bcc iron (Im-3m, no. 229), (411) surface plane / DFT-r2SCAN / work function Φ: 3.8 eV; vs expt.: Fe (α, Im-3m): work function 4.5 eV (thermionic)
ScHg2Sn (I4/mmm, no. 139), (112) surface plane / r2SCAN+rVV10 / surface energy γ: 0.8 J/m²
Ag2RuCO2F6 (P-1, no. 2) / r2SCANh (remark: the magnetic order is undecided) / magnetization M: 0.0 μB/atom
Al3TiO5N (P1) / DFT-r2SCAN / atomic volume: 9 Å³/atom